tetragonal CNOTi6 in P42nm
functional: N12
density of states within about 0.4 eV of the Fermi level: 0.541 states/eV per atom

tetragonal Ga6Y in P4/nbm, (101) facet, 4.6-Å-thick slab
functional: DFT-r2SCAN
work function: 4.49 eV

monoclinic Ga2In2Se3Te in Pm, sheet, N = 3 layers
functional: vdW-DF2
cleavage energy: 0.17 J/m²

monoclinic In8S3Se3Te2 in Pm, neutral interstitial hydrogen, supercell size: 32 atoms
functional: DD-r²SCANH
remark: doubtful
calculated widest gap near the Fermi level: 0.630 eV

hexagonal IrRu3 in P-6m2, (11-20) facet, 4.0-Å-thick slab
functional: DFT-HSE06
remark: doubtful
density of states within about 0.2 eV of the Fermi level: 1.028 states/eV per atom

monoclinic GePt2SiTa2 in Pm
functional: MACE-MPA-0 (machine-learned potential)
shear modulus (Hill average): 49.82 GPa
Young's modulus (Hill average): 135.4 GPa
energy of mixing from TaPtGe and TaPtSi in the P21/m structure: 8.922 meV/atom
Poisson's ratio (Hill average): 0.359
longitudinal speed of sound in a polycrystal: 3.948 km/s
transverse speed of sound in a polycrystal: 1.851 km/s

Ba3SrNb2O9 in P-3m1, Sc substituting for Ba (12-fold site), 1 in 9
functional: mBEEF
net spin moment of the cell: 1 μB
largest spin moment on one atom: 0.131 μB

vacancy-ordered double perovskite Cl6K2Ti in Fm-3m, (111) facet, 11.2-Å-thick slab
functional: DFT-HSE06
ionization potential: 7.72 eV

La2H5 in I41/amd, (110) surface, 5.8 Å film
functional: HISS
calculated band gap: 0.00 eV

rhombohedral La2PTe in R3m
functional: DFT-r2SCAN
density of states within about 0.2 eV of the Fermi level: 0.626 states/eV per atom
mean Fermi velocity: 3.149 10⁵ m/s

hexagonal NiPb3Y5 in P63/mcm, neutral lead-on-yttrium antisite defect (8-fold site), supercell size: 36 atoms
functional: SG4
density of states within about 0.4 eV of the Fermi level: 0.701 states/eV per atom

Y6MnAs2 in P-62m, (10-10) surface, 6.7 Å film
functional: DFT-HSE06
calculated band gap: 0.00 eV

tetragonal Al2MoO6 in P42/mnm, (001) facet, 8.6-Å-thick slab
functional: DFT-r2SCAN
calculated smallest direct gap: 1.856 eV

tetragonal GaGeMn in P4/nmm, rhodium-for-germanium substitution, 1 out of 8
functional: DFT-r2SCAN
lattice constant a: 4.068 Å
lattice constant c: 5.862 Å
mean distance from the doped site to its 9 nearest neighbours: 2.597 Å
change in volume per atom: 1.409 %

monoclinic LaTe3Zr in C2/m, (110) facet, 7.8-Å-thick slab
functional: DFT-HSE06
calculated smallest direct gap: 0.531 eV

LaCuCdAs2 in P3m1
functional: DFT-r2SCAN
lattice constant a: 4.291 Å
lattice constant c: 7.299 Å